Simulation summary

[RPBE] HfTiSi₄ (space group Amm2): D(E) averaged from about 0.2 eV below to about 0.2 eV above EF = 0.238 states/eV per atom
[DFT-PBEsol] Ru, (111) film, with a thickness of about 11 Å: D(E) averaged from about 0.2 eV below to about 0.2 eV above EF = 1.243 states/eV per atom
[DFT-PBE] (110) TiTaRu₂ surface (space group P4/mmm), t_film = 4.3 Å: D(E) averaged from about 0.2 eV below to about 0.2 eV above EF = 0.782 states/eV per atom
[DFT-r2SCAN] (110) C49 ZrSi₂ surface, t_film = 14.3 Å: D(E) averaged from about 0.2 eV below to about 0.2 eV above EF = 0.304 states/eV per atom
[DFT-r2SCAN] LiHg3, (0001) film, about 7 Å thick, with Zn for the outermost Hg (remark: doubtful): D(E) averaged from about 0.2 eV below to about 0.2 eV above EF = 0.434 states/eV per atom
[DFT-PBEsol] (110) L10 PdNi surface, t_film = 5.6 Å: D(E) averaged from about 0.2 eV below to about 0.2 eV above EF = 1.693 states/eV per atom, spin polarization around the Fermi energy = -70.38 %, maximum spin magnetic moment on a single atom = 0.906 μ_B
[DFT-r2SCAN] C16 Zr2Ni (space group I4/mcm), (101) surface, 6.1 Å film: D(E) averaged from about 0.2 eV below to about 0.2 eV above EF = 1.112 states/eV per atom
[DFT-PBE] (0001) corundum-type Ti₂O₃ surface, t_film = 7.0 Å: D(E) averaged from about 0.2 eV below to about 0.2 eV above EF = 1.233 states/eV per atom
[DFT-r2SCAN] ZrWC₂ (space group P6̄m2): D(E) averaged from about 0.2 eV below to about 0.2 eV above EF = 0.572 states/eV per atom, mean Fermi velocity ⟨vF⟩ = 3.119 10⁵ m/s
[DFT-PBE] TiNiSi₂ (space group Pmn2₁): D(E) averaged from about 0.2 eV below to about 0.2 eV above EF = 0.371 states/eV per atom
[BLYP] hexagonal NiSe (space group P63/mmc), (10-10) surface, 6.3 Å film: D(E) averaged from about 0.2 eV below to about 0.2 eV above EF = 0.899 states/eV per atom
[DFT (LDA)] (112̄0) MgAg surface (space group R3̄m), t_film = 6.0 Å: D(E) averaged from about 0.2 eV below to about 0.2 eV above EF = 0.388 states/eV per atom
[r2SCAN+rVV10] (001) B1 YSb surface, t_film = 18.4 Å: D(E) averaged from about 0.2 eV below to about 0.2 eV above EF = 0.088 states/eV per atom
[DFT-r2SCAN] (010) FeB-type LaSi surface, t_film = 5.9 Å: D(E) averaged from about 0.2 eV below to about 0.2 eV above EF = 0.983 states/eV per atom
[r2SCAN+rVV10] TiPtSe₂Te₂ (space group Pm), sheet, number of layers: 1: D(E) averaged from about 0.2 eV below to about 0.2 eV above EF = 0.260 states/eV per atom
[DFT-PBEsol] (101̄0) PtFe surface (space group R3̄m), t_film = 4.7 Å: D(E) averaged from about 0.2 eV below to about 0.2 eV above EF = 0.943 states/eV per atom, spin polarization around the Fermi energy = -56.10 %, maximum spin magnetic moment on a single atom = 2.966 μ_B
[DFT-PBE] (001) rocksalt TaC surface (space group Fm3̄m), t_film = 13.4 Å: D(E) averaged from about 0.2 eV below to about 0.2 eV above EF = 0.277 states/eV per atom
[optB88-vdW] (101̄0) ZrTa₂C₃ surface (space group P3̄m1), t_film = 8.3 Å: D(E) averaged from about 0.2 eV below to about 0.2 eV above EF = 0.349 states/eV per atom
[DFT (LDA)] (100) WCrSi₄ surface (space group Cmmm), t_film = 6.6 Å (remark: doubtful): D(E) averaged from about 0.2 eV below to about 0.2 eV above EF = 0.746 states/eV per atom
[DFT (LDA)] MoPt2, (001) film, about 12 Å thick, with Ag for the outermost Pt: D(E) averaged from about 0.2 eV below to about 0.2 eV above EF = 0.730 states/eV per atom
[PBE+D3(BJ)] AuCu₃Sn₄ (space group P3̄m1): D(E) averaged from about 0.2 eV below to about 0.2 eV above EF = 0.319 states/eV per atom
[DFT-r2SCAN] CoNiAl2 (space group P4/mmm), (110) surface, 8.0 Å film (remark: doubtful): D(E) averaged from about 0.2 eV below to about 0.2 eV above EF = 0.608 states/eV per atom
[DFT-PBE] (0001) Pt₂Ga₃ surface (space group P3̄m1), t_film = 5.2 Å: D(E) averaged from about 0.2 eV below to about 0.2 eV above EF = 0.397 states/eV per atom
[DFT-r2SCAN] (001) Pt surface (space group Fm3̄m), t_film = 3.9 Å: D(E) averaged from about 0.2 eV below to about 0.2 eV above EF = 1.807 states/eV per atom